Formula & Symmetry & Case & Method & Result \\
\hline
Mg$_{4}$Pt$_{2}$PdAg & R$\bar{3}$m & (11$\bar{2}$0) facet, 9.0 Å film & HSE06 & N(E) within ~0.2 eV of E$_{F}$ 0.318 states/eV per atom \\
MgBePb$_{2}$As$_{4}$ & I$\bar{4}$ & - & r2SCAN & G$_{Hill}$ 27.21 GPa; VRH Young's modulus 69.78 GPa; C11 74.46 GPa; C12 42.54 GPa; C13 40.88 GPa; C33 84.06 GPa \\